DFT results

At the ωB97M-V/C-PCM//B3LYP-D4 level, the hydrolysis of the Si–C bond of SiF3-CH3 (a low-k organosilicate cluster model) in aqueous solution (associative mechanism, in pure water, 4 extra water molecules treated explicitly) (remark: this method missed its lab check; the change with temperature is unreliable) shows a decadic logarithm of the Eyring–Polanyi rate per bond in s⁻¹ at 80 °C in neat water of -12.3 and a decadic logarithm of the Eyring–Polanyi rate per bond in s⁻¹ at 160 °C in neat water of -9.5. At the PBE0-D3(BJ)/SMD//B3LYP-D4 level, the aqueous oxidation of the Si-H bond of SiH(SiH3)2-H (a cluster model of silicon) by Br2 (3 further explicit waters, etchant at 1 mol/L, one-step oxidation) (remark: this method missed its lab check; the change with temperature is unreliable; rough, as its top isn't a saddle) shows a common logarithm of the transition-state theory (TST) rate per bond per second in 1 molar etchant at 80 °C of 6.1. According to PBE0-D3(BJ)/SMD//B3LYP-D4, the aqueous cleavage of the Hf-O bond of Hf(OH)3-OAl(OH)2(H2O) (a cluster model of doped or mixed HfO2) by OH⁻ (3 extra explicit H2O, [etchant] = 1 M, hydrolysis pathway) (remark: this method missed its lab check; the change with temperature is unreliable; the metal has fewer neighbors than in many solids, so may react far more easily than its film; the metal may hold too few waters; ωB97M-V's barriers on metals are below measured ones; forms with a further bridge, which can be much lower, were left out) has a common logarithm of the transition-state theory (TST) rate per bond per second in 1 molar etchant at 80 °C of 7.0. At the r2SCAN-D4/SMD//B3LYP-D4 level, aqueous-phase splitting of the Ga(OH)2(H2O)-OSn(OH)3 cluster at its Ga-O linkage by HCl (model for IGZO, ITO and other In, Ga, Zn or Sn oxides) (1 M pre-complexed etchant, +3 explicit H2O, new metal-ligand bond forms first) (remark: this method missed its lab check; the change with temperature is unreliable; the vibrations don't confirm a saddle; the metal has fewer neighbors than in many solids, so may react far more easily than its film; the metal may hold too few waters; ωB97M-V's barriers on metals are below measured ones; forms with a further bridge, which can be much lower, were left out) shows a log10 of the pseudo-first-order Eyring rate constant per bond in s⁻¹ at 80 °C and 1 mol/L preassociated etchant of 9.9. According to PBE0-D3(BJ)/SMD//B3LYP-D4, the aqueous cleavage of the Si-N bond of Si(CH3)(OH)2-NHSiH3 (a cluster model of SiCN) by HF with H3O⁺ (3 further explicit waters, etchant at 1 mol/L, its parts already together, associative path) (remark: this method missed its lab check; the change with temperature is unreliable; ωB97M-V's Si-N barriers are far below those from measured etch rates) has a log10 of the pseudo-first-order Eyring rate constant per bond in s⁻¹ at 80 °C and 1 mol/L preassociated etchant of 7.5. At the PBE0-D3(BJ)/SMD//B3LYP-D4 level, the aqueous cleavage of the Si-Ge bond of SiH(GeH3)2-GeH3 (a cluster model of SiGe) by HF2⁻ (3 further explicit waters, etchant at 1 mol/L, associative path) (remark: this method missed its lab check; the change with temperature is unreliable; rough, as its top isn't a saddle; ωB97M-V's barriers for Ge and SiGe are far above those from measured etch rates) shows a common logarithm of the transition-state theory (TST) rate per bond per second in 1 molar etchant at 80 °C of -4.0. At the r2SCAN-D4/SMD//B3LYP-D4 level, the aqueous cleavage of the Si-H bond of Si(SiH3)(PH2)(OH)-H (a cluster model of silicon with phosphorus) by OH⁻ (3 extra explicit H2O, [etchant] = 1 M, associative pathway) (remark: this method missed its lab check; the change with temperature is unreliable) shows a common logarithm of the transition-state theory (TST) rate per bond per second in 1 molar etchant at 80 °C of 4.4. According to PBE0-D3(BJ)/SMD//B3LYP-D4, the aqueous cleavage of the Sn-O bond of Sn(OH)3-OGa(OH)2(H2O) (a cluster model of an oxide of In, Ga, Zn or Sn, such as IGZO or ITO) by HF (3 further explicit waters, etchant at 1 mol/L, a path on which the metal first binds the new group) (remark: this method missed its lab check; the change with temperature is unreliable; the metal has fewer neighbors than in many solids, so may react far more easily than its film; the metal may hold too few waters; ωB97M-V's barriers on metals are below measured ones; forms with a further bridge, which can be much lower, were left out) has a common logarithm of the transition-state theory (TST) rate per bond per second in 1 molar etchant at 80 °C of 5.5. According to r2SCAN-D4/SMD//B3LYP-D4, Si–O bond cleavage in Si(OSiH3)2(OH)-OSiH3 (SiO2 cluster model) by HF with acetic acid in aqueous solution (explicit solvation by 3 extra waters, 1 molar etchant in preassociated form, associative channel) (remark: this method missed its lab check; the change with temperature is unreliable) has a log10 of the pseudo-first-order Eyring rate constant per bond in s⁻¹ at 80 °C and 1 mol/L preassociated etchant of 4.7. At the LC-ωPBE-D3(BJ)/SMD//B3LYP-D4 level, the reaction of the HF2⁻ anion with SiF3–OSiF3 (model compound for SiO2) that cleaves the Si–O linkage in water (3 extra explicit H2O, [etchant] = 1 M, associative pathway) (remark: this method missed its lab check; the change with temperature is unreliable; rough, as its top isn't a saddle; a lower path may exist) shows a common logarithm of the transition-state theory (TST) rate per bond per second in 1 molar etchant at 80 °C of 2.4. According to ωB97M-V/C-PCM//B3LYP-D4, HF-mediated Si–Ge bond scission in the SiGe model cluster SiH(GeH3)(OH)-GeH3 in water (3 extra explicit H2O, [etchant] = 1 M, associative pathway) (remark: this method missed its lab check; the change with temperature is unreliable; ωB97M-V's barriers for Ge and SiGe are far above those from measured etch rates) has a common logarithm of the transition-state theory (TST) rate per bond per second in 1 molar etchant at 80 °C of -0.4. At the LC-ωPBE-D3(BJ)/SMD//B3LYP-D4 level, the Si-O bond-breaking step in PSG wet etching by water alone (cluster model Si(OH)3-OPO(OH)2) (associative mechanism, in pure water, 3 extra water molecules treated explicitly) (remark: this method missed its lab check; the change with temperature is unreliable) shows a decadic logarithm of the Eyring–Polanyi rate per bond in s⁻¹ at 80 °C in neat water of 6.2 and a decadic logarithm of the Eyring–Polanyi rate per bond in s⁻¹ at 160 °C in neat water of 6.7. According to LC-ωPBE-D3(BJ)/SMD//B3LYP-D4, aqueous-phase Nb–O bond scission by HF + H3O⁺ in the Nb2O5 model cluster NbO(OH)2-ONbO(OH)2 (1 M pre-complexed etchant, +3 explicit H2O, new metal-ligand bond forms first) (remark: this method missed its lab check; the change with temperature is unreliable; the metal has fewer neighbors than in many solids, so may react far more easily than its film; the metal may hold too few waters; ωB97M-V's barriers on metals are below measured ones; forms with a further bridge, which can be much lower, were left out) has a log10 of the pseudo-first-order Eyring rate constant per bond in s⁻¹ at 80 °C and 1 mol/L preassociated etchant of 8.3. According to ωB97M-V/C-PCM//B3LYP-D4, Ge–Ge bond scission by OH⁻ in water for the germanium model cluster GeH(GeH3)F–GeH3 (3 extra explicit H2O, [etchant] = 1 M, associative pathway) (remark: this method missed its lab check; the change with temperature is unreliable; ωB97M-V's barriers for Ge and SiGe are far above those from measured etch rates) has a common logarithm of the transition-state theory (TST) rate per bond per second in 1 molar etchant at 80 °C of 0.0. According to LC-ωPBE-D3(BJ)/SMD//B3LYP-D4, the aqueous cleavage of the Si-O bond of Si(CH2Cl)(OH)2-OSiH3 (a cluster model of a low-k film or a silane's monolayer) by acid hydrolysis with H3O⁺ (3 extra explicit H2O, [etchant] = 1 M, associative pathway) (remark: this method missed its lab check; the change with temperature is unreliable; probably too high, as the hydronium must stay beside the bond) has a common logarithm of the transition-state theory (TST) rate per bond per second in 1 molar etchant at 80 °C of -2.7 and a common logarithm of the transition-state theory (TST) rate per bond per second in 1 molar etchant at 160 °C of -1.8. According to LC-ωPBE-D3(BJ)/SMD//B3LYP-D4, the aqueous cleavage of the Si-O bond of Si(OSiH3)F2-OSiH3 (a cluster model of SiO2) by HO2⁻ (keeping its O-O bond) (3 further explicit waters, etchant at 1 mol/L, associative path) (remark: this method missed its lab check; the change with temperature is unreliable) has a common logarithm of the transition-state theory (TST) rate per bond per second in 1 molar etchant at 80 °C of 2.8. According to r2SCAN-D4/SMD//B3LYP-D4, the aqueous cleavage of the Ga-Sb bond of Ga(OH)2(H2O)-SbH2 (a cluster model of GaSb) by HBr (3 further explicit waters, etchant at 1 mol/L, its parts already together, direct path with no adduct) (remark: this method missed its lab check; the change with temperature is unreliable; a lower path may exist; the metal has fewer neighbors than in many solids, so may react far more easily than its film; the metal may hold too few waters; ωB97M-V's barriers on metals are below measured ones) has a log10 of the pseudo-first-order Eyring rate constant per bond in s⁻¹ at 80 °C and 1 mol/L preassociated etchant of 1.8. According to PBE0-D3(BJ)/SMD//B3LYP-D4, F⁻ attack on a Si(OSiH3)3-OH cluster representing SiO2 with Si–O bond rupture in aqueous medium (3 extra explicit H2O, [etchant] = 1 M, associative pathway) (remark: this method missed its lab check; the change with temperature is unreliable) has a common logarithm of the transition-state theory (TST) rate per bond per second in 1 molar etchant at 80 °C of -2.5. At the PBE0-D3(BJ)/SMD//B3LYP-D4 level, the cleavage of the Si–F bond by water, assisted by NH3, in the Si(SiH3)3–F cluster model of halogen-etched silicon in aqueous solution (3 extra explicit H2O, [etchant] = 1 M, associative pathway) (remark: this method missed its lab check; the change with temperature is unreliable) shows a common logarithm of the transition-state theory (TST) rate per bond per second in 1 molar etchant at 80 °C of 6.0. At the r2SCAN-D4/SMD//B3LYP-D4 level, H3PO4-mediated Si–O bond scission in the SiO2 model cluster Si(OSiH3)(OH)F-OSiH3 in water (3 extra explicit H2O, [etchant] = 1 M, associative pathway) (remark: this method missed its lab check; the change with temperature is unreliable) shows a common logarithm of the transition-state theory (TST) rate per bond per second in 1 molar etchant at 80 °C of 3.4 and a common logarithm of the transition-state theory (TST) rate per bond per second in 1 molar etchant at 160 °C of 3.1. According to ωB97M-V/C-PCM//B3LYP-D4, the aqueous cleavage of the Si-O bond of SiF3-OSi(CH3)3 (a cluster model of a silylated oxide or low-k film) by water (3 further explicit waters, in pure water, associative path) (remark: this method missed its lab check; the change with temperature is unreliable; a lower path may exist) has a decadic logarithm of the Eyring–Polanyi rate per bond in s⁻¹ at 80 °C in neat water of -0.2 and a decadic logarithm of the Eyring–Polanyi rate per bond in s⁻¹ at 160 °C in neat water of 0.9. At the ωB97M-V/C-PCM//B3LYP-D4 level, the aqueous cleavage of the Si-Si bond of Si(BH3⁻)(SiH3)(OH)-SiH3 (a cluster model of silicon with boron) by F⁻ (3 further explicit waters, etchant at 1 mol/L, direct path with no adduct) (remark: this method missed its lab check; the change with temperature is unreliable; continuum solvation is poor at so high a charge) shows a common logarithm of the transition-state theory (TST) rate per bond per second in 1 molar etchant at 80 °C of 0.0. According to PBE0-D3(BJ)/SMD//B3LYP-D4, the aqueous reaction Si(NH2)2NH(SiH2NH)2 (ring cluster model of silicon nitride) + HF with Si–N cleavage at Si(NH2)2-NH (3 extra explicit H2O, [etchant] = 1 M, associative pathway) (remark: this method missed its lab check; the change with temperature is unreliable; probably overstates the barrier, as another protonated group would leave first; ωB97M-V's Si-N barriers are far below those from measured etch rates) has a common logarithm of the transition-state theory (TST) rate per bond per second in 1 molar etchant at 80 °C of 7.1. According to LC-ωPBE-D3(BJ)/SMD//B3LYP-D4, the aqueous cleavage of the Si-O bond of SiF3-OGe(OH)3 (a cluster model of SiGe's oxide) by acid hydrolysis with H3O⁺ (3 further explicit waters, etchant at 1 mol/L, associative path) (remark: this method missed its lab check; the change with temperature is unreliable; probably too high, as the hydronium must stay beside the bond) has a common logarithm of the transition-state theory (TST) rate per bond per second in 1 molar etchant at 80 °C of 1.4 and a common logarithm of the transition-state theory (TST) rate per bond per second in 1 molar etchant at 160 °C of 1.4.